{"compound": "Y2Cu3AuAl4", "space_group": "P-4m2", "method": "r²SCAN", "unscreened Drude plasma frequency ħω_p [eV]": 5.59, "lowest of the three principal unscreened plasma energies [eV]": 4.87, "first (lowest) plasmon energy [eV]": 13.86, "localized surface plasmon resonance quality factor −ε_1/ε_2 at 633 nm": 0.97, "solar absorptivity of the opaque material [%]": 35, "T_lum (film thickness 10 nm) [%]": 46}